Computed values

crystal; symmetry; system; functional; result
Ru-Pt compound Ru5Pt4; I4/mmm; (100) surface, 8.1-Å-thick slab; r2SCAN; "mean nearest-neighbor separation 2.574 Å; film thickness (nucleus to nucleus) 6.724 Å; closest atom–atom distance 2.488 Å"
Nb-Mo compound Nb4Mo; I4/m; (100) surface, 10.9-Å-thick slab; r2SCAN; "mean nearest-neighbor separation 2.711 Å; film thickness (nucleus to nucleus) 9.798 Å; closest atom–atom distance 2.649 Å"
NiBiTe; P3m1; (11-20) surface, 12.0 Å film; r2SCAN; "mean nearest-neighbor separation 2.524 Å; film thickness (nucleus to nucleus) 10.44 Å; closest atom–atom distance 2.423 Å"
Fr2SnI4 (francium tin iodide); -; slab cut parallel to the (100) plane, slab thickness of about 12 Å, indexed in the ordered cell, I atoms nearest the surface replaced with Cl; PBEsol; "mean nearest-neighbor separation 3.149 Å; thickness between the outermost atoms 8.849 Å; distance from a substituent to the closest unsubstituted atom of the slab 2.580 Å"
Ba2Sr6Ca; C2/m; (100) surface, 12.5 Å film; r2SCAN; "mean nearest-neighbor separation 4.191 Å; film thickness (nucleus to nucleus) 11.03 Å; closest atom–atom distance 4.099 Å"
LaAuGe (lanthanum gold germanide); P-6m2; (11-20) surface, 11.0-Å-thick slab; r2SCAN; "mean nearest-neighbor separation 2.757 Å; film thickness (nucleus to nucleus) 9.299 Å; closest atom–atom distance 2.529 Å"
Nb-Ru-Co-Al compound NbRu3Co2Al4; P4mm; (110) surface, 8.5-Å-thick slab; PBEsol; "mean nearest-neighbor separation 2.493 Å; film thickness (nucleus to nucleus) 6.692 Å; closest atom–atom distance 2.386 Å"
TaS5; P21/m; sheet, 1 layer; r2SCAN+D3(BJ); "mean nearest-neighbor separation 2.161 Å; thickness between the outermost atoms 4.162 Å; cell length a 3.459 Å; unit cell dimension b 11.88 Å"
Ti-Fe-Al compound TiFe2Al5; I4/mmm; (100) surface, 5.9-Å-thick slab; r2SCAN; "mean nearest-neighbor separation 2.583 Å; film thickness (nucleus to nucleus) 4.027 Å; closest atom–atom distance 2.459 Å"
Mg-La-Pt compound Mg2LaPt; Cmcm; (010) surface, 15.5-Å-thick slab; r2SCAN; "mean nearest-neighbor separation 2.836 Å; film thickness (nucleus to nucleus) 14.41 Å; closest atom–atom distance 2.762 Å"
Ta-Nb compound Ta2Nb5; -; slab cut parallel to the (0001) plane, around 13 Å thick, {111} surface in the parent cubic setting, substitutional Mo on the outermost Ta sites; PBEsol; "mean nearest-neighbor separation 2.682 Å; thickness between the outermost atoms 11.41 Å; distance from a substituent to the closest unsubstituted atom of the slab 2.441 Å"
Ag4TeO5; I4/m; (001) surface, 5.9 Å film; r2SCAN; "mean nearest-neighbor separation 2.061 Å; film thickness (nucleus to nucleus) 4.179 Å; closest atom–atom distance 1.905 Å"
Ti2VSi2Ge; Cmmm; (010) surface, 10.7-Å-thick slab; r2SCAN; "mean nearest-neighbor separation 2.558 Å; film thickness (nucleus to nucleus) 8.995 Å; closest atom–atom distance 2.503 Å"
BaSr3Zn2; C2/m; (110) surface, 4.3 Å film; r2SCAN; "mean nearest-neighbor separation 2.969 Å; film thickness (nucleus to nucleus) 3.317 Å; closest atom–atom distance 2.455 Å"
Cd4SnS5; I4/mmm; (001) surface, 13.6 Å film; r2SCAN; "mean nearest-neighbor separation 2.676 Å; film thickness (nucleus to nucleus) 11.14 Å; closest atom–atom distance 2.635 Å"
monoclinic yttrium(III) oxide; -; (001) surface, 5.6-Å-thick slab; HSE06; "mean nearest-neighbor separation 2.134 Å; film thickness (nucleus to nucleus) 4.117 Å; closest atom–atom distance 2.009 Å"